Calculated properties

With r²SCAN molecular dynamics, we obtain for one impact of a neutral 25 eV Xe atom on Si(100)-(2×1), with one F on each dimer atom (incident along the normal, aimed at a point 0.1 Å from the highest Si atom, on a line that passes 0.59 Å from F 1.5 Å above the top and 0.10 Å from Si at the top, slab at 0 K, at the moment of the greatest force on the projectile) (remark: one trajectory, not a mean) a force on the projectile of 12.1 eV/Å, a distance from the projectile to the nearest F atom of 1.98 Å, a depth of the projectile (below the host's highest atom, negative above it) of -3.05 Å and a kinetic energy of the projectile of 18.24 eV. Calculations on one impact of a neutral 50 eV Ar atom on bare TiN(100) slab (incident at 30° from the normal, on a line that passes 0.06 Å from N at the top and 1.98 Å from Ti 0.2 Å below the top, slab at 0 K, at the moment of the greatest force on the projectile) with r²SCAN molecular dynamics (remark: one trajectory, not a mean) yield a force on the projectile of 30.7 eV/Å, a distance from the projectile to the nearest N atom of 1.30 Å, a depth of the projectile (below the host's highest atom, negative above it) of -0.81 Å and a kinetic energy of the projectile of 24.45 eV. With r²SCAN molecular dynamics, we obtain for one impact of a neutral 25 eV He atom on NH2- and NH-containing a-Si3N4 in a rearranged atomic configuration (incident along the normal, aimed at a point 0.1 Å from the highest Si atom, on a line that passes 0.60 Å from H 0.7 Å above the top and 0.66 Å from N at the top, slab at 0 K, at the moment of the greatest force on the projectile) (remark: one trajectory, not a mean; a learned potential made the glass) a force on the projectile of 32.5 eV/Å, a distance from the projectile to the nearest H atom of 0.98 Å, a depth of the projectile (below the host's highest atom, negative above it) of -0.76 Å and a kinetic energy of the projectile of 10.85 eV.